According to r2SCAN+D3(BJ)-ATM, rhombohedral rubidium tantalate [R3m, #160] has a structural energy difference relative to the Amm2 form of 0.01 meV atom⁻¹. According to rigid-ion Morse (force field), rhombohedral barium metatitanate (remark: doubtful) has a structural energy difference relative to the Amm2 form of -0.01 meV atom⁻¹. At the PBEsol level, tetragonal Sr2ZrHfO6 [P4mm, #99] shows a structural energy difference relative to the Amm2 form of -0.32 meV atom⁻¹. At the PBEsol+U level, Ba2SnTiO6 [P4mm] shows a structural energy difference relative to the Amm2 form of -7.43 meV atom⁻¹. At the r2SCAN level, hexagonal ordered Si0.5Sn0.5 [P6_3mc, #186] shows a structural energy difference relative to the Amm2 form of -283.5 meV atom⁻¹. At the LDA+U level, tetragonal lead zirconate titanate 50/50 [P4mm, #99] (remark: doubtful: it includes the strain energy of another functional's geometry) shows a structural energy difference relative to the Amm2 form of -10.84 meV atom⁻¹. According to PET-OMat-S (machine-learned potential), PtCu [Pm-3m] has a structural energy difference relative to the Amm2 form of -135.5 meV atom⁻¹. At the MACE-MPA-0 (machine-learned potential) level, NaYZr2O6 [Amm2] (started as Cm) shows a structural energy difference relative to the Amm2 form of 0.00 meV atom⁻¹.